formula	case	method	remark	substitution energy E<sub>sub</sub> [eV]
skutterudite BaPt<sub>4</sub>Ge<sub>12</sub>	Al substitutional on Pt (Al<sub>Pt</sub>), 1 out of 8	r2SCAN+SOC	doubtful: it includes the strain energy of another functional's geometry	1.52
τ-manganese aluminum	Ge substitutional on Al (Ge<sub>Al</sub>), 1 out of 16	PBEsol	doubtful: it relaxed to a cell whose proportions differ from the given one's by over 8%	0.20